DFT results

InLiO6Si2 pyroxene | r²SCAN | rigidity modulus: 62 GPa | elastic modulus: 157 GPa
N2YZr (#166) | r²SCAN | r2SCAN pairing gap variation over the Fermi surface, with spin-orbit correction if any: 41 % | intrinsic London penetration depth from r²SCAN, with any correction for spin-orbit coupling: 39 nm | coherence length ξ of the defect-free superconductor from r2SCAN, with any correction for spin-orbit interaction: 461 nm | λ⟨ω²⟩ (r2SCAN, with any SOC correction): 909 meV² | ω_log (r2SCAN, with any SOC correction): 37.5 meV
Ti5O2 (C2/c) | r²SCAN+rVV10 | E_f: -1.75 eV atom⁻¹
LiO10V4 (#1) | r²SCAN+U | mean free path at which the normalized cumulative κ_ph reaches 0.5 at 300 K in r²SCAN+U BTE calculations: 8.1 nm | four-phonon scattering fraction for heat-carrying modes at 300 K from the Boltzmann transport equation with r2SCAN+U: 17.6 % | proportion of r2SCAN+U κ_lat remaining with grain-boundary scattering in 50 nm grains at 300 K: 83.8 %
YAlO3 (yttrium orthoaluminate) (#62), (121)-oriented surface | r²SCAN+rVV10 | IP: 6.70 eV
NiTiO3 (nickel titanate) (#148), temperature: 300 | Boltzmann equation in PET-OMat, on a structure that the potential relaxed and DFT didn't | off-diagonal fraction κ_OD/κ_L at 300 K (phonon Boltzmann transport, MLFF): 5.33 % | 4-phonon scattering normalised by total scattering for heat-transporting modes at 300 K (phonon Boltzmann equation, MLFF): 4.4 % | Λ_50 at 300 K (phonon BTE, MLIP): 46.0 nm | κ_L along a at 300 K (MLIP, BTE): 9.03 W/mK | bb component of the lattice thermal conductivity tensor at 300 K (BTE with MLIP force constants): 9.03 W/mK | lattice contribution to the c-axis thermal conductivity at 300 K from Boltzmann transport theory with a machine learning potential (MLP): 9.89 W/mK
NiSnTh (#216) | r²SCAN+rVV10 | E_f: -0.73 eV atom⁻¹
Co3Ga9Tm2 (#63) | r²SCAN, from the optical spectrum | ħω_p (Drude): 3.02 eV
Hf3TiO8 (I-42m) | HSE | theoretical minimum direct band gap: 5.33 eV
ScTe2 (#164) | r²SCAN+rVV10 | D_calc: 5.50 g/cc | formation energy ΔE_cp relative to the most competing phases: 160 meV atom⁻¹ | cohesive energy (E_coh): 4.12 eV atom⁻¹ | density of states at the Fermi energy: 0.60 per eV per atom
AgBaFS (#129) | r²SCAN+rVV10 | bulk elastic modulus: 62 GPa
MnP-type RhSb | the bands' velocities (r²SCAN, with PBEsol's spin-orbit correction) | unscreened plasma frequency (r2SCAN, spin-orbit corrected where applicable): 3.44 eV
CSnTh3 (#63) | r²SCAN | rigidity modulus: 38 GPa | elastic modulus: 100 GPa
β-NaSn | phonons at Γ and the response to a field (r²SCAN) | AMSET input static dielectric constant ε_0: 26.7 | effective polar optical phonon energy: 15 meV
GeNaO5Ta (#15) | a fit to the RPA's screening (on r²SCAN's bands) | inverse screening length: 1.33 Å⁻¹
AlCuSSe (#24) | r²SCAN with the gap of HSE06, with independent particles | imaginary refractive index k of the film at 193 nm: 0.94 | film refractive index at 193 nm: 2.55
Al3Sb3Zr10 (#189), (11-22)-oriented surface | r²SCAN | surface formation energy: 1.65 J/m2
antiperovskite AlLa3N | r²SCAN+rVV10 | E_f: -0.91 eV atom⁻¹
Li3LuP2 (#164) | HSE | theoretical minimum direct band gap: 2.01 eV
KMo3S3 (P63/m), wavelength: 633, thickness: 10 | r²SCAN+rVV10 | CIELAB red–green component: 0.00 | color coordinate b*: -9 | CIE 1976 a,b chroma: 9 | solar absorptivity of a planar surface: 64 % | light transmittance τ_v of a layer of thickness 10 nm under daylight illumination: 45 % | spectral bandwidth of optical hyperbolicity: 0.50 eV
VRh2 (Pnma) | r²SCAN | bulk elastic modulus: 254 GPa
LiCaP (Pnma) | r²SCAN | D_calc: 2.27 g/cc | formation energy ΔE_cp relative to the most competing phases: -80 meV atom⁻¹ | cohesive energy (E_coh): 3.55 eV atom⁻¹
CuNi2O4 (Fd-3m) | r²SCAN | E_f: -1.00 eV atom⁻¹
Fe2TiO5 (ferric titanate) (#63) | r²SCAN+U | E_f: -2.27 eV atom⁻¹ [measured: formation enthalpy = -1753.5 kJ/mol (pseudobrookite, 298 K)]